{"compound": "WTiGe2", "space_group": "Pmm2, no. 25", "method": "PBEsol", "remark": "without LO-TO splitting", "top optical phonon [cm-1]": 334}
{"compound": "ScZrC2", "space_group": "R-3m, no. 166", "method": "SevenNet-0 (machine-learned potential)", "remark": "without LO-TO splitting", "top optical phonon [cm-1]": 712}